{"compound": "BO₅ScSr₂", "space_group": "Ima2", "method": "HSEsol", "calculated direct band gap [eV]": 5.80, "ρ [g/cc]": 4.63, "energy relative to the most stable decomposition products [meV/atom]": 47}
{"compound": "RbGdZnSe3", "space_group": "Cmcm", "method": "HSE", "calculated direct band gap [eV]": 3.03, "calculated band gap with SOC [eV]": 2.90}